Computed values

| Crystal | System | Functional | Remark | log10 of the forward rate constant in s⁻¹ at 200 °C | log10 of the forward rate constant in s⁻¹ at 300 °C | log10 of the forward rate constant in s⁻¹ at 400 °C | Base-10 logarithm of the reaction probability per incident gas molecule at 300 °C, if not blocked by the layer |
|---|---|---|---|---|---|---|---|
| elementary step SiHCl3* → SiCl3* + H* on NbSi2(10-12) (Si termination) with N(CH3)2 pre-adsorbed at 3.9 per nm² | A = 1.53 nm² | harmonic transition-state theory on rev-vdW-DF2 | this method missed its lab check on clean surfaces' barriers; the surface itself rearranges; the barrier may be too low, as DFT didn't follow the whole path; may be too fast, as any rise to the separated fragments isn't counted | 4.1 | 5.5 | 6.6 | -7.3 |